## low-cristobalite SiO₂(101) carrying 4.9 single (Q³) SiOH groups per 100 Å², reaction O-H* + Ge(OEt)4 → O-Ge(OEt)3* + EtOH (first ligand exchange), A_cell = 1.63 nm²
transition-state theory on rev-vdW-DF2//r2SCAN+rVV10 results
remark: r2SCAN+rVV10 missed its lab check on barriers
base-10 log of the elementary-step rate constant, in s⁻¹, from the adsorbed initial state at 100 °C: 2.5
base-10 log of the elementary-step rate constant, in s⁻¹, from the adsorbed initial state at 200 °C: 4.5
base-10 log of the elementary-step rate constant, in s⁻¹, from the adsorbed initial state at 300 °C: 5.8
base-10 log of the elementary-step rate constant, in s⁻¹, from the adsorbed initial state at 400 °C: 6.8